Computed values

rutile chromium(IV) oxide(100) slab (space group No. 136), film thickness 6.6 Å by DFT (PBEsol) -> density of states N(E) averaged over approximately E_F ± 0.2 eV 0.407 states/eV per atom, spin polarization near the Fermi level 99.85 %
Cu₃AgSO (space group No. 160) by MACE-MPA-0 (machine-learned potential) (remark: doubtful: it relaxed to a cell whose proportions differ from the given one's by over 8%) -> E_f -0.26 eV atom⁻¹
Sb₂SSeI₂ (space group No. 31), neutral Sb antisite on the S site, 24 atoms/cell by PBE+D3(BJ) -> mean radial shift ⟨Δr⟩ of the defect's first neighbours (negative if inward) 0.085 Å, greatest distance moved by any host atom 0.212 Å
intermetallic MnFeCo(100) slab (space group No. 107), film thickness 5.6 Å by DFT (PBEsol) -> magnetic moment 2.31 μB per atom